DFT results

| Crystal | Symmetry | Functional | Remark | Energy of formation [eV per atom] |
|---|---|---|---|---|
| intermetallic Au2SnCuIn2 | P-4m2 | SevenNet-l3i5 (machine-learned potential) | - | -0.08 |
| beryllium copper indium sulfide Be2CuInS4 | I-42m | DFT-r2SCAN | - | -0.90 |
| lanthanum scandium telluride LaScTe | P4/nmm | DFT (LDA) | - | -1.02 |
| tin platinum sulfide Sn2PtS6 | P-31m | rev-vdW-DF2 | - | -0.53 |
| rubidium actinium selenide RbAcSe2 | P63/mmc | DFT-HSE06 | - | -2.01 |
| ordered Cd2PdGa0.5Al0.5 | P-6m2 | AM05 | doubtful: it includes the strain energy of another functional's geometry | -0.31 |
| bismuth silver gallium sulfide BiAg2GaS4 | I-4 | DFT-HSE06 | - | -0.40 |
| ordered CdS0.2Se0.4Te0.4 | R3m | PET-OMat-S (machine-learned potential) | - | -0.39 |
| MoNb2S5Se | Cm | DFT-r2SCAN | doubtful: it includes the strain energy of another functional's geometry | -1.11 |
| Cd3AsBr3 | Pm | OFR2 | - | -0.73 |
| SrSiN2 | Cmce | AM05 | doubtful: it includes the strain energy of another functional's geometry | -1.22 |
| SrMgNH | R3m | TPSS | - | -0.53 |
| intermetallic ScPtAg | I4mm | SCAN | - | -0.84 |
| platinum aluminum silicide PtAl4Si | R-3m | SCAN | doubtful: it includes the strain energy of another functional's geometry | -0.58 |
| ordered NiAl1.5In0.5 | Pn-3m | MACE-MPA-0 (machine-learned potential) | - | -0.31 |
| HT-PtTiGe | Pnma | BLYP | doubtful: it includes the strain energy of another functional's geometry | -0.60 |